First-principles data

When Na₂FeAlMo₂O₁₀ [P-6m2] is calculated with r2SCAN+U, the gain of a spin spiral over the lowest collinear order is 15.7 meV per magnetic atom, the twist of the spin spiral is 366 ° per nm, the period of the spin spiral is 10 Å and the angle from collinear of the spiral's nearest spins that turn is 60 °.